crystal; symmetry; case; theory; remark; result
Sr2MnWO6; P21/c; (001) surface, ending in half a plane of Sr over O; r2SCAN+U; -; "offset of the empty surface band minimum below the bulk CBM 0.17 eV; direction-averaged surface stress (tensile positive) 0.9 N/m"
monoclinic Sr3W2O9; C2/c; strontium vacancy hopping, ion charge: 2, path: the easiest that leads in all three directions; r2SCAN on a learned potential's paths; -; Em (3D) 3.59 eV
pyrochlore Sc2Si2O7; -; Ce_Sc; r2SCAN with HSE06 band edges; -; "no. of unpaired electrons for defect charge +1 0.00; no. of unpaired electrons for defect charge 0 1"
double perovskite La2MgPtO6; -; (111) slab, O-terminated, with 3 O beneath; r²SCAN; -; specific surface energy 1.52 J m⁻²
orthorhombic Y2Cu2O5; Pnma; (100) slab, CuO2-terminated, with CuO2 and Y4O2 beneath; r²SCAN; -; specific surface energy 0.84 J m⁻²
tetragonal Sr3TiO5; I4/mcm; (111) slab, terminated by half a plane of Sr2Ti2, with SrO3 beneath, from the bulk band edges; r²SCAN; -; conduction band minimum below the vacuum level -0.56 eV
low quartz (SiO2); -; Li_i; HSE; -; total magnetization for charge state q = +1 0 μ_B
monoclinic Na3NdSc2Te6; C2/m; V_Na, 2a position with (x, y, z) = (0, 0, 0); DD-RSH-CAM; 4f levels left out; "charge-state transition level (1-/0) referenced to the VBM 0.02 eV; charge-state transition level (1-/0) under the CBM 1.79 eV"
monoclinic B4C; Cm; Al_C, Wyckoff 2a (0.82, 0, 0.7), at the chemical potential limit that most favors the defect; r2SCAN with HSE06 band edges; -; formation energy with the Fermi level at midgap 2.33 eV
WC-type MoN; P-6m2; dilute Al solute; r²SCAN; it replaces Mo; "ΔH_sol at saturation 1.18 eV; solute-induced volume change -2.7 Å³ per solute atom"
B2 RhBe; -; (111) slab, terminated by half a plane of Rh, with Be beneath; r²SCAN; -; direction-averaged surface stress (tensile positive) 2.6 N/m
monoclinic Bi3In5S12; C2/m; Mg_In, Wyckoff position 2c at (0, 0, 0.5), growth conditions giving the defect its lowest formation energy; r2SCAN with HSE06 band edges; further charges may be stable; formation energy with the Fermi level at midgap 0.13 eV
trigonal CaZn2N2; P-3m1; (10-11) slab, Zn-terminated, with N beneath, from the bulk band edges; HSE; -; conduction band minimum below the vacuum level 1.87 eV
Gd3GaO6; Cmc21; -; r²SCAN; -; "energy above the ground-state hull 0.0 meV/atom; cohesive energy (E_coh) 6.54 eV/atom; mass per unit volume 7.64 g cm⁻³"
cubic InAl3P4; P-43m; Sn_In, in the growth regime where the defect forms most readily; r2SCAN with HSE06 band edges; further charges may be stable; formation energy E_f of the defect with charge +1 for a Fermi level at the top of the valence band -1.24 eV
hexagonal Ca(OH)Cl; P63mc; (11-20) slab, Ca(OH)Cl-terminated, with Ca(OH)Cl beneath, from the bulk band edges; HSE; -; conduction band minimum below the vacuum level 0.61 eV
beta-AlF3; -; O_F, 4c lattice site at (0, 0.03, 0.25) in reduced coordinates; HSE; -; "charge-state transition level (0/1+) referenced to the VBM 1.65 eV; charge-state transition level (0/1+) under the CBM 8.61 eV; charge-state transition level (1-/0) referenced to the VBM 5.09 eV; charge-state transition level (1-/0) under the CBM 5.17 eV"
orthorhombic LiNb6Cl19; Pmma; V_Li, in the growth regime where the defect forms most readily; r2SCAN+rVV10 with HSE06 band edges; -; "formation energy E_f of the defect with charge 0 for a Fermi level at the top of the valence band 1.05 eV; formation energy E_f of the defect with charge -1 for a Fermi level at the top of the valence band 1.30 eV"
cubic FeGe; -; (110) slab, Ge-terminated, with Ge and Fe beneath; r²SCAN; -; direction-averaged surface stress (tensile positive) 2.4 N/m
triclinic SrGeO3; P-1; Sr_i; HSE; further charges may be stable; "charge-state transition level (1+/2+) referenced to the VBM 4.59 eV; charge-state transition level (1+/2+) under the CBM 0.66 eV"
Ca0.756Pb0.244Se; Fm-3m; random substitutional alloy; r2SCAN+rVV10; -; "average lead–selenium nearest-neighbour (NN) separation 3.05 Å; average calcium–selenium nearest-neighbour (NN) separation 2.97 Å"
monoclinic InGaZnO4; P2/m; nearest-neighbor Ga_Zn–Ga_Zn pair, ordered alloy; HSE; -; "E_bind (EF at the VBM, energy released on pairing) -0.41 eV; E_bind (EF at midgap, energy released on pairing) -0.41 eV; E_bind (EF at the CBM, energy released on pairing) -0.41 eV; E_bind (neutral pair from neutral constituents, energy released on pairing) -0.41 eV"
tetragonal Mg2HgCdSe4; I-42m; V_Hg, in the growth regime where the defect forms most readily; r2SCAN+rVV10 with HSE06 band edges; -; "formation energy E_f of the defect with charge +4 for a Fermi level at the top of the valence band 2.23 eV; formation energy E_f of the defect with charge +3 for a Fermi level at the top of the valence band 1.68 eV; formation energy E_f of the defect with charge +2 for a Fermi level at the top of the valence band 1.43 eV; formation energy E_f of the defect with charge 0 for a Fermi level at the top of the valence band 2.63 eV; formation energy E_f of the defect with charge -1 for a Fermi level at the top of the valence band 2.92 eV; formation energy E_f of the defect with charge -2 for a Fermi level at the top of the valence band 4.13 eV"
cubic HfRhCuSn; F-43m; (100) slab, HfSn-terminated, with RhCu beneath; r²SCAN; -; work function 3.61 eV